compound, space group, system, method, remark, result, measured
wurtzite GaN, P63mc, "Cd on Ga's site, in its lowest form at each charge", DD-r2SCAN, not checked against measurements, transition level above valence band (0/-1) 0.76 eV; pressure coefficient of the transition level's height above the valence band (0/-1) -1 meV/GPa; pressure coefficient of the transition level's depth below the conduction band (0/-1) 38 meV/GPa, "GaN (P63mc): defect level above the valence band 550 meV (for Cd, acceptor)"
rutile TiO2, P42/mnm, As on Ti's site, HSE06 hybrid DFT, the host's gap is unsure; this method missed its lab check, transition level above valence band (+1/-1) 2.87 eV; transition level below conduction band (+1/-1) 0.54 eV, -
cobalt atom replacing hafnium in a free-standing 1T-HfS2 monolayer, -, -, HSE06 hybrid DFT, such values missed their lab check, transition level above valence band (+1/0) 0.12 eV; transition level below conduction band (+1/0) 2.06 eV; transition level relative to the vacuum level (+1/0) -6.94 eV; transition level above valence band (0/-1) 0.77 eV; transition level below conduction band (0/-1) 1.41 eV; transition level relative to the vacuum level (0/-1) -6.29 eV, -
fluorite calcium fluoride, -, H-for-F substitution, G0W0 from r2SCAN + r2SCAN relaxation energies, the host's gap may be too narrow; the carriers probably lie mostly on the host's atoms; not converged with the cell's size; not checked against measurements, transition level above valence band (+2/0) 5.96 eV, -
Co_W + H adatom pair in a suspended 2H-WS2 monolayer, -, -, dielectric-dependent range-separated hybrid r2SCAN, a charge is only barely stable; such values missed their lab check, transition level above valence band (-1/-2) 2.86 eV; transition level below conduction band (-1/-2) 0.07 eV; transition level relative to the vacuum level (-1/-2) -3.57 eV, -
4H-silicon carbide, -, "C-site vacancy, ground-state configuration in each charge state", HSE06 hybrid DFT, not checked against measurements, transition level above valence band (+1/0) 1.76 eV; pressure coefficient of the transition level's height above the valence band (+1/0) -5 meV/GPa; pressure coefficient of the transition level's depth below the conduction band (+1/0) 8 meV/GPa, -
monoclinic zirconia, "P2_1/c, No. 14", "Re-for-Zr substitution, total spin moment of 1 μB in the -4 charge state and 0 μB in the -5 charge state", HSE06 hybrid DFT, one charge is never the lowest (negative U), transition level above valence band (-4/-5) 4.82 eV; transition level below conduction band (-4/-5) 0.47 eV, -
α-silicon nitride, "P31c, No. 159", "As-for-Si substitution, Wyckoff position 6c, coordinated by 4 N at an average distance of 1.74 Å", G0W0 from r2SCAN + r2SCAN relaxation energies, the host's gap may be too narrow; not converged with the cell's size; not checked against measurements, transition level above valence band (+1/-1) 3.72 eV, -